DFT results

According to HSE06 hybrid DFT, monoclinic sodium tin phosphide (Na$_{5}$SnP$_{3}$) in #14 has a net magnetization of 0.00 μ_B/atom.
At the r2SCAN meta-GGA level, triclinic barium gallium molybdenum sulfide (BaGa$_{2}$MoS$_{6}$) in #1 (remark: the magnetic order is undecided) shows a net magnetization of 0.01 μ_B/atom.
At the r2SCAN meta-GGA level, monoclinic intermetallic CrAu$_{7}$Bi in #8 shows a net magnetization of 0.00 μ_B/atom.
At the r²SCAN+rVV10 level, Mn2SBr2 in I-4m2 shows a net magnetization of 0.00 μ_B/atom.